Computed values

| Formula | Case | Functional | Remark | Electric quadrupole coupling constant C_Q of the O-17 nucleus [MHz] |
|---|---|---|---|---|
| amorphous InGaZnO4 | O atom (bonded to 2 In, 1 Ga and 1 Zn; 3.15 Å from the defect) at an O vacancy holding two H (charge 0; as two H on metals; the missing O was bonded to 1 Ga and 3 Zn; nearest metals Zn at 1.7 Å, Zn at 1.9 Å, Zn at 2.5 Å, Ga at 3.1 Å and In at 3.4 Å) | LAK on r2SCAN geometries | such values missed their lab check; a learned potential made the glass | -2.85 |